Simulation summary

We ran SevenNet-l3i5 (machine-learned potential) on Hf4GeSiN8 (C2/m, No. 12) and found that its energy of formation is -1.1 eV per atom.

We ran DFT-PBEsol on a neutral As interstitial in ZrCuSiAs (P4/nmm, No. 129) (supercell of 32 atoms) and found that its density of states within about 0.4 eV of the Fermi level is 0.323 states/eV per atom.

We ran DFT (r2SCAN) on the (10-10) surface of WTiC2 (R-3m) (3.5 Å film) (remark: doubtful: it includes the strain energy of another functional's geometry) and found that its surface energy is 2.8 J/m².

We ran PBE0@PBE on an isolated sheet of SnGeSe2 and found that its ionization potential is 5.4 eV.